DFT results

the FePt2Ni4 (11-20) surface in No. 166 (6.6 Å film) was studied in EAM (force field), where its surface energy γ equals 2.39 J m-2.
Within DFT-PBE, arsenic at the germanium position (As(Ge)) in Ti3Co3Ge2Si in No. 189 (16.7% As) (remark: doubtful) is found to have a total spin moment per cell of 1.686 μB and a maximum atom-resolved spin moment of 0.186 μB.